First-principles data

Task: estimate the ωB97M-V/SMD//B3LYP-D4 with no outer waters result for the aqueous [Ru(N2H4)(H2O)5]³⁺ ion (octahedral, doublet, ligand bound by 1 amine N; ligand, in any protonation state: hydrazine).
Answer: partial charge on Ru from IAO population analysis 1.39 e, Σq_IAO over the N2H4 ligand 0.46 e, mean IAO partial charge on the H₂O ligands 0.23 e, IAO charge on the most positive H 0.458 e and spin population at the Ru center 0.94

Task: estimate the transition-state theory on rev-vdW-DF2//r²SCAN+rVV10 result for Mo(CO)6 adsorbed on a full inhibitor layer of N,N-dimethylaniline (bound by PhNMe2 → C8H10N* + ½ H2; 2.0 per nm²), less one molecule per cell, on W (110), bare (1.48 nm² cell) (remark: not checked against measurements; the adsorbed molecule has taken so much charge that it has all but reacted; with estimated vibrations).
Answer: Arrhenius activation energy of molecular desorption at 250 °C 4.75 eV, log10 k_des (k_des in s⁻¹) for desorption of the intact molecule at 150 °C -37.0, log10 k_des (k_des in s⁻¹) for desorption of the intact molecule at 250 °C -26.2 and log10 k_des (k_des in s⁻¹) for desorption of the intact molecule at 350 °C -18.9

Q: What does r²SCAN-D4//ωB97X-D3(BJ) give for the gas-phase dissociation InMe2(OtBu) → InMe(OtBu) + CH3 (remark: not checked against measurements)?
A: The bond dissociation energy at 0 K is 2.30 eV.

Q: What does ωB97M-V//ωB97X-D3(BJ) give for gaseous Si2Br6 (name: hexabromodisilane) (remark: not checked against measurements; an electronic state is unsure)?
A: The EA_v is 0.07 eV.

Q: What does r²SCAN give for wurtzite AlN alloyed with Ca and Si at 8.33% and 8.33% of the cation sites, respectively ((0001) film at +1% biaxial strain, one quasi-random Al40Ca4Si4N48 cell) (remark: not checked against measurements)?
A: The cell parameter a is 3.176 Å and the unit-cell dimension along the c axis is 5.008 Å.

Task: estimate the transition-state theory on r²SCAN+rVV10 result for the reaction O-H* + MoO2Cl2 → O-MoOCl2(OH)* on (0001)-oriented 4H-SiC whose topmost Si atoms each carry one OH (0.98 nm² cell, gas at 10 Pa) (remark: this method missed its lab check on sticking probabilities; a higher saddle may lie on the way; a lower path may exist; an unconfirmed saddle; on the hexagonally stacked one of this polytype's two terraces; the product can fall back, so it assumes a further step that takes 1 s; with estimated vibrations).
Answer: log10 of the net rate per site in s⁻¹ at 150 °C, ignoring competing reactions -14.8, log10 of the net rate per site in s⁻¹ at 250 °C, ignoring competing reactions -13.1, log10 of the net rate per site in s⁻¹ at 350 °C, ignoring competing reactions -13.4 and log10 of the net rate per site in s⁻¹ at 450 °C, ignoring competing reactions -13.6

Q: What does transition-state theory on HSE06-D3(BJ)//r²SCAN+rVV10 with a CCSD(T) cluster correction give for the etch step (*O)3Si(OH) + H2O(g) + NH3(g) → (*O)2Si(OH)2 + *OH + NH3(g) (H2O breaking the Si-O back bond, with NH3 as the proton's relay) on low-cristobalite SiO2(101) carrying 4.9 single silanol (≡Si–OH) sites per nm² (1.63 nm² cell) (remark: r2SCAN+rVV10 missed its lab check on barriers; the products lie above the transition state)?
A: The common logarithm of the rate coefficient in s⁻¹ for crossing the barrier from the adsorbed state at 25 °C is -8.7, the common logarithm of the rate coefficient in s⁻¹ for crossing the barrier from the adsorbed state at 250 °C is -0.2 and the common logarithm of the rate coefficient in s⁻¹ for crossing the barrier from the adsorbed state at 600 °C is 4.3.

Q: What does transition-state theory on optB88-vdW//r²SCAN+rVV10 give for tetrakis(dimethylamido)hafnium adsorbed on a full inhibitor layer of butanethiol (bound by BuSH → C4H9S* + ½ H2; 5.4 per nm²), less one molecule per cell, on Pt (111), bare (1.67 nm² cell) (remark: not checked against measurements; with estimated vibrations)?
A: The Arrhenius activation energy of molecular desorption at 250 °C is 1.06 eV, the log10 k_des (k_des in s⁻¹) for desorption of the intact molecule at 150 °C is 6.4, the log10 k_des (k_des in s⁻¹) for desorption of the intact molecule at 250 °C is 8.9 and the log10 k_des (k_des in s⁻¹) for desorption of the intact molecule at 350 °C is 10.5.

Task: estimate the r²SCAN + T-matrix and Boltzmann transport result for Hf on Ga's site in ZnInGaO4 [R3m] (ordered model, charge +1, no free-carrier scattering, 1e20 defects/cm³, averaged over directions) (remark: this method missed its lab check on dopants that give free carriers; the real, disordered material conducts heat much less well).
Answer: lattice thermal conductivity at 300 K with defect scattering from the mass difference only 21.7 W/(m·K)

Q: What does scalar-relativistic LDA give for a single gas-phase pair of neutral Mn and Xe atoms (lowest electronic state found, relative to the separate atoms) (remark: not checked against measurements)?
A: The pair potential V(r) at r = 2.2 Å is 1.429 eV, the pair potential V(r) at r = 2.4 Å is 0.668 eV, the pair potential V(r) at r = 2.6 Å is 0.319 eV, the pair potential V(r) at r = 2.8 Å is 0.142 eV, the pair potential V(r) at r = 3 Å is 0.042 eV and the pair potential V(r) at r = 3.25 Å is -0.026 eV.

Q: What does harmonic transition-state theory on r²SCAN+rVV10//rev-vdW-DF2 give for detachment of CF3C(O)CC(CF3)O from the Ru adatom of Ru(CF3C(O)CC(CF3)O)* on Ru(0001), with CF3C(O)CC(CF3)O remaining on the surface (remark: the same calculation in rev-vdW-DF2 missed its lab check on barriers; the saddle has no imaginary mode on a rigid slab)?
A: The log10(k_1/s⁻¹), forward step, T = 200 °C is 5.7, the log10(k_1/s⁻¹), forward step, T = 300 °C is 7.0, the log10(k_1/s⁻¹), forward step, T = 400 °C is 8.0 and the common logarithm of the rate constant of the back reaction in s⁻¹ per site, at 300 °C and unit coverages is 8.0.

Q: What does ωB97M-V without VV10//ωB97X-D3(BJ) give for gaseous GeMeI (name: iodo(methyl)germanium)?
A: The dipole moment is 2.31 D.

Q: What does rev-vdW-DF2 give for scission of surface-bound Al(CH2CHCH2)(CH3) into surface-bound Al(CH2CHCH2) and CH3 on the Al/Co termination of CoAl(110)?
A: The aluminum-carbon distance in the activated complex (bond being broken) is 2.25 Å, the magnitude of the imaginary frequency at the transition state in the rigid-slab approximation is 135 cm^-1, the net Bader charge on the adsorbate in the activated complex is -0.19 e and the ZPE correction to E_a,fwd is -0.09 eV.

Q: What does r²SCAN ΔSCF give for a Ti atom (bonded to 1 O at 2.32 Å, 3 Al at 2.73 to 3.07 Å and 4 Ti at 2.89 to 3.00 Å; 2.3 Å from the defect's centre; 0.3 Å outside the electrode's outer plane) at a C vacancy (2.0 Å into the electrode from the electrode's outer plane) in a stack of metal-insulator-metal stack (monoclinic HfO2(001), Ti3AlC(001) electrodes) (remark: atoms' shifts narrowly missed their lab check; one small model of the interface; the stack's own moments are left out)?
A: The Ti 2p core-level shift relative to the same atom in the defect-free structure is -0.08 eV.

Q: What does binary-encounter-Bethe (BEB) theory on Hartree-Fock orbitals with an ωB97M-V threshold give for gaseous InMe2(dmp) (name: (3-dimethylaminopropyl)dimethylindium (DADI)) (remark: not checked against measurements)?
A: The Maxwellian electron-impact ionization rate coefficient at T_e = 2 eV is 8.1e-16 m³/s, the Maxwellian electron-impact ionization rate coefficient at T_e = 3 eV is 5.6e-15 m³/s, the Maxwellian electron-impact ionization rate coefficient at T_e = 5 eV is 3.4e-14 m³/s and the Maxwellian electron-impact ionization rate coefficient at T_e = 10 eV is 1.7e-13 m³/s.

Task: estimate the r²SCAN+rVV10 result for a free-standing (001) slab of polar orthorhombic (Pca21) Hf0.5Zr0.5O2 with 6 cation layers (polar axis c, Hf and Zr in alternate planes, with 1 × (O added as a peroxide) on each face per 26 Å² cell, faces named by its polarization as cut) (remark: not checked against measurements).
Answer: total energy of the corresponding bulk phase relative to the bulk m-phase (P21/c) 39.3 meV per cation

Task: estimate the HSE06+rVV10 on r²SCAN+rVV10 geometries result for one Cr atom on free-standing monolayer 1H-WS2 with O in place of one S of the upper face (where it lands from above, in a periodic sheet of 81 atoms).
Answer: HOMO energy relative to the vacuum level on the atom's side -4.13 eV and LUMO energy relative to the vacuum level on the atom's side -3.82 eV

Task: estimate the r²SCAN+rVV10 result for the band of the Si-Si stretch of SiH2 bonded to two Si (mixed with the motion of the slab's own bonds; Si-Si stretch of SiH2 bonded to Si; one mode per cell) at the reacting site after the step Si2H6(g) → Si2H5* + H* (at the two atoms of one dimer (bare Si and bare Si)) on clean, 2×1-reconstructed (001) face of silicon (2.4 nm² cell) (remark: the product may have lower forms).
Answer: average length of the stretching bonds 2.343 Å, Cartesian interatomic force constant along the bond 8.6 eV/Å² and contribution of the assigned motion to the band 55 %

Q: What does LAK on r²SCAN geometries give for an O atom (bonded to 2 Ga and 2 Zn; 3.96 Å from the defect) at an O vacancy holding one H (charge -1; as H on metal; the missing O was bonded to 1 In, 1 Ga and 2 Zn; nearest metals Zn at 1.4 Å, Ga at 1.6 Å, Zn at 2.3 Å, In at 2.4 Å and Ga at 3.4 Å) in amorphous In-Ga-Zn oxide (In:Ga:Zn = 1:3:2) (remark: such values missed their lab check; a learned potential made the glass; it may ionize in a larger cell; metals trap two of the electrons, and in HSE06 such forms are almost never as stable as charge +1)?
A: The nuclear quadrupole coupling constant C_Q of ¹⁷O is 1.25 MHz.

Task: estimate the LDA result for HfO2 (polar orthorhombic, Pca2_1) co-doped with Al on 6.25% and Ce on 3.12% of cation sites, with charge-compensating vacancies on 1.56% of the O sublattice (stress-free, one quasi-random Hf29Al2CeO63 cell, single domain, axis 1 the long one and 3 along the polarization as counted from fluorite) (remark: not checked against measurements).
Answer: piezoelectric stress coefficient e33 -1.73 C m⁻², piezoelectric stress coefficient e31 -1.11 C m⁻², piezoelectric stress coefficient e32 -1.48 C m⁻², piezoelectric stress coefficient e15 -0.08 C m⁻² and piezoelectric stress coefficient e24 0.80 C m⁻²

Task: estimate the rev-vdW-DF2 result for a 3-atom ruthenium nucleus on the clean α-MoO3(010) surface (lowest form found, unreacted with the surface) (remark: the same calculation in r2SCAN+rVV10 missed its lab check; may include a change of the surface itself; an atom lies within the surface).
Answer: E_(N−1) + E_1 − E_N (adsorbed clusters and isolated adatom) 0.80 eV

Task: estimate the r²SCAN+rVV10//rev-vdW-DF2 result for the surface reaction (CH3)2NNH2_ads → N(CH3)2_ads + NH2_ads over Mo(110) (remark: not checked against measurements).
Answer: reaction energy relative to isolated adsorbed species, without coadsorbate interactions -2.42 eV

Q: What does harmonic transition-state theory on r²SCAN+rVV10//rev-vdW-DF2 give for the reaction Ta(CH3O)2(NH)* → Ta(CH3O)2* + NH* on N-terminated ε-TaN(10-11) (remark: the same calculation in rev-vdW-DF2 missed its lab check on barriers)?
A: The log10(k_1/s⁻¹), forward step, T = 200 °C is 1.9, the log10(k_1/s⁻¹), forward step, T = 300 °C is 3.9, the log10(k_1/s⁻¹), forward step, T = 400 °C is 5.3 and the common logarithm of the rate constant of the back reaction in s⁻¹ per site, at 300 °C and unit coverages is 7.2.

Q: What does scalar-relativistic MP2 give for a single gas-phase pair of neutral Ag and Sb atoms (lowest electronic state found, relative to the separate atoms) (remark: not checked against measurements)?
A: The pair potential V(r) at r = 0.7 Å is 1107.4 eV, the pair potential V(r) at r = 0.8 Å is 667.9 eV, the pair potential V(r) at r = 0.9 Å is 421.1 eV, the pair potential V(r) at r = 1 Å is 272.4 eV, the pair potential V(r) at r = 1.1 Å is 176.8 eV and the pair potential V(r) at r = 1.2 Å is 113.5 eV.